First-principles data

Calculations on RuPd2Ni3GeSi2 (space group Amm2, No. 38) with HSE06 (remark: doubtful: it includes the strain energy of another functional's geometry) yield a formation energy of -0.6 eV atom⁻¹.

Calculations on B substituting for N in Sr4In2N (space group I41/amd) (1 in 4) with r²SCAN+D3(BJ)-ATM (remark: doubtful: a missing or small moment may come from starting with too little spin, or none) yield a density of states within about 0.4 eV of the Fermi energy of 0.624 states/eV per atom.

Calculations on a (001)-oriented Ca3FeN3 surface (space group Cmcm, No. 63) (film thickness 9.9 Å) with r2SCAN yield a net magnetic moment μ of 0.4 Bohr magnetons per atom.

With r2SCAN, we obtain for Al substituting for Hg in Rb2K2HgP2 (space group R-3m) (1 in 4) a unit cell dimension a of 5.772 Å, a c of 27.87 Å, a mean dopant-site bond length (CN = 2) of 2.214 Å and a lattice volume change on a per-atom basis of 0.643 %.

Calculations on CsAuClF2 (space group C2/m, No. 12) with PBEsol yield a polycrystalline shear modulus in the Voigt-Reuss-Hill approximation of 3.37 GPa, a modulus of elasticity (Hill average) of 9.11 GPa, a ν (Hill average) of 0.350, a longitudinal wave velocity of the polycrystalline aggregate of 1.720 km/s and a transverse sound velocity vt of the polycrystalline aggregate of 0.825 km/s.

With vdW-DF, we obtain for rhombohedral V2O3 (remark: doubtful: it includes the strain energy of another functional's geometry) a formation energy of -2.5 eV atom⁻¹. As measured, it has a formation enthalpy of -1226 kJ/mol (298 K).

Calculations on Na4In3RhSe8 (space group R-3m, No. 166) with PET-OMat-S (machine-learned potential) yield a θD from the mean sound velocity of 239.5 K.

With evGW@r²SCAN, we obtain for HfZrMo4O16 (space group C2) a theoretical Eg of 5.3 eV.

With r2SCAN, we obtain for the Vac_O× defect (site 3 of 6) in Cd3B2O6 (space group P-1, No. 2) (relative to the pure elements, supercell of 44 atoms) a defect formation energy of 5.1 eV.

Calculations on a two-dimensional (2D) nanosheet of Pt3TeS5 (space group Cm, No. 8) (1L nanosheet) with rVV10 (remark: doubtful) yield an EA of 4.4 eV.

With LDA, we obtain for V9Se8 (space group P1) (remark: doubtful: it includes the strain energy of another functional's geometry) a formation energy of -0.7 eV atom⁻¹.

Calculations on the Vac_Si× defect (next to 2 Ge, 1 Si and 1 Sn) in ordered Si0.5Ge0.375Sn0.125 (space group Amm2, No. 38) (relative to the pure elements, supercell of 32 atoms) with AM05 (remark: doubtful: it includes the strain energy of another functional's geometry) yield a defect formation energy of 1.1 eV.